With r2SCAN, we obtain for V2NiPt9 [P4/mmm] a sizes of spin moments (with spin-orbit coupling, V) of 1.40 μB, a sizes of spin moments (with spin-orbit coupling, Ni) of 1.00 μB and a net spin moment (with spin-orbit coupling) of 1.73 μB per formula unit.